Computed values

interstitial H close to the interface of Al2O3 on the As-terminated (001) surface of GaAs, 4.4 Å into the amorphous Al2O3 from interface 1, the upper As-terminated (001) face of GaAs against Al2O3, bonded to 1 O at charge +1, bonded to 1 Al at charge -1 | HISS (remark: one site in one model; shallow levels aren't counted; its depth differs with its charge) | lowest-energy charge state with the Fermi level at the GaAs valence band edge: 1 e | lowest-energy charge state with the Fermi level at the GaAs CBM: -1 e